First-principles data

Fm-3m NbN (100)/P2/c ScNbO4 (010) Schottky contact
functional: r²SCAN+rVV10 with HSE06 band edges
remark: this method failed a lab check: a barrier's change between two metals on one substrate
electron barrier: 0.447 eV
hole barrier: 4.69 eV

Ti3MoN4 (Pm-3m, #221)
functional: r2SCAN meta-GGA
net magnetic moment: 0.00 μB per atom

P63cm YInO3 (10-10)/F-43m CdSe (100) interface
functional: r²SCAN+rVV10
work of separation: 1.12 J/m²
shortest distance across: 2.17 Å
interface dipole: -0.796 eV

Fm-3m Al (110)/Fd-3m ZnAl2O4 (110) interface
functional: r²SCAN+rVV10
shortest distance across: 1.73 Å
interface dipole: -0.656 eV

SrNi4Sn2 (I4/mcm, #140), partner: MgO(001), face: (1 0 1)
functional: r2SCAN meta-GGA
work of adhesion to MgO(001) by r2SCAN: 0.54 J/m²

I4/mmm Bi2O2Te (101)/Pnnm InS (010)
functional: r²SCAN+rVV10 with HSE06 band edges
valence offset (film less substrate): 1.80 eV
conduction offset (film less substrate): 0.113 eV

Pnnm CaCl2 (110)/F-43m InP (110)
functional: r²SCAN+rVV10 with HSE06 band edges
valence offset (film less substrate): -2.92 eV
conduction offset (film less substrate): 2.74 eV

Y3InO6 (Ia-3, #206)
functional: r2SCAN meta-GGA
shear modulus: 60 GPa
Young's modulus: 159 GPa

CaPdCu4 (P-6m2, #187)
functional: r2SCAN meta-GGA
shear modulus: 45 GPa
Young's modulus: 120 GPa

P63/mmc InGaO3(10-12) on Pmn21 Ag3PS4(100), fit 2
functional: r²SCAN+rVV10 with HSE06 band edges
valence offset (film less substrate): -2.06 eV
conduction offset (film less substrate): -1.06 eV

Fm-3m TiN (100)/Pnma SrZrO3 (010) Schottky contact
functional: r²SCAN+rVV10 with HSE06 band edges
remark: this method failed a lab check: a barrier's change between two metals on one substrate
electron barrier: 1.04 eV
hole barrier: 4.26 eV

P63/mmc MoS2(0001) on Fdd2 PdF4(100)
functional: r²SCAN+rVV10
work of separation: 0.711 J/m²
shortest distance across: 2.65 Å
interface dipole: -4.53 eV

Cd (0001)/ML HfS2
functional: r²SCAN+rVV10
unrelaxed work of separation: 0.481 J/m²
spacing: 3.03 Å
work function of the contact: 4.05 eV
change of vacuum level on adding the sheet: 1.00 eV

P63/mmc AgAlO2 (10-10)/Pm-3m SrTiO3 (110)
functional: r²SCAN+rVV10 with HSE06 band edges
valence offset (film less substrate): 1.42 eV
conduction offset (film less substrate): 0.965 eV

Fm-3m TiC (100)/Fm-3m SnF3 (100) interface
functional: r²SCAN+rVV10
remark: this method failed a lab check: work of separation
work of separation: 1.17 J/m²

RuAl(110) on W2C(111) (ζ-Fe2N structure)
functional: r²SCAN+rVV10
work of separation: 3.67 J/m²
work of adhesion (at most twice the metal's surface energy): 3.67 J/m²
contact angle: 68.9 degrees
spacing: 1.79 Å